First-principles data

tetragonal In5AgNi3 in I-4m2; PBEsol; atomic volume 18.8 A^3/atom
In3BN3Sb in P3m1; HSEsol; near-Fermi-level density of states (DOS, window half-width ≈ 0.2 eV) 0.111 states/eV per atom
Mg5CoS6 in C2/m; r2SCAN; maximum atom-resolved spin moment 2.490 μ_B
trigonal Co10TiNb in P312, at p = 1.5 GPa; PBEsol; magnetic moment per atom 0.80 μB per atom
MgPt4Ni2Pd2 in Imm2; HSE06; magnetic moment per atom 0.39 μB per atom
rhombohedral CuCo3Mo3 in R3m, at p = 4 GPa; PBEsol; magnetic moment per atom 0.29 μB per atom
trigonal Ge4Si5C3 in P3m1, under biaxial strain of +1.6% in the (0001) plane; r2SCAN; strain component in the direction normal to (0001) -0.553 %
Ti9Al3C2N in P-3m1, -3.6% biaxial strain in the (10-10) plane; r2SCAN; theoretical VBM–CBM gap 0.00 eV